Computed values

Calculations on Be2RbBO3F2 (R32, #155) with PBEsol yield a harmonic average of the effective mass of holes over crystal directions of 2.511 m_e.
Calculations on Ti2InCsO6 (I-42m, #121) (at 4 GPa) with GLLB-SC (remark: doubtful) yield a harmonic average of the effective mass of holes over crystal directions of 1.723 m_e.
Calculations on Zn4SSeTe2 (P3m1, #156) with r²SCAN yield a harmonic average of the effective mass of holes over crystal directions of 0.302 m_e.
Calculations on LaScSi2O7 (C2) (at 4 GPa) with PBE (remark: doubtful) yield a harmonic average of the effective mass of holes over crystal directions of 1.930 m_e.
Calculations on Mg4As2O9 (P-3c1) (-3.6% biaxial strain in the (0001) plane) with PBE (remark: doubtful) yield a harmonic average of the effective mass of holes over crystal directions of 1.796 m_e.
Calculations on HfTiO4 (Cmmm, #65) ((001) in-plane biaxial strain of +0.8%) with GLLB-SC yield a harmonic average of the effective mass of holes over crystal directions of 2.640 m_e.
With GLLB-SC, we obtain for MgZrO3 (Cm) (-3.6% biaxial strain in the (001) plane, other dimensions held) a harmonic average of the effective mass of holes over crystal directions of 1.651 m_e.
Calculations on SrSnO2 (P4mm) with PBE (remark: doubtful) yield a harmonic average of the effective mass of holes over crystal directions of 0.682 m_e.
Calculations on HfZr3O8 (P4/mmm, #123) (at 3 GPa) with r2SCAN+SOC yield a harmonic average of the effective mass of holes over crystal directions of 0.718 m_e.
Calculations on Ga2Al4PNAs4 (C222, #21) with LDA yield a harmonic average of the effective mass of holes over crystal directions of 0.179 m_e.
Calculations on hexagonal Na3Sb with r²SCAN yield a harmonic average of the effective mass of holes over crystal directions of 0.352 m_e.
With r²SCAN, we obtain for K2SbNbO6 (Fm-3m, #225) (remark: doubtful) a harmonic average of the effective mass of holes over crystal directions of 1.388 m_e.